Crystal & Space group & Method & Shear modulus [GPa] & Young's modulus [GPa] \\
\hline
Cs2HfCl6 & Fm-3m & r²SCAN+rVV10 & 8 & 21 \\
Ag2BaGe2 & I4/mmm, #139 & DFT-r2SCAN & 35 & 89 \\
Bi2Rh3Se2 & C2/m, #12 & DFT-r2SCAN & 27 & 69 \\
vacancy-ordered double perovskite rubidium hexachlorohafnate & - & r²SCAN+rVV10 & 10 & 25 \\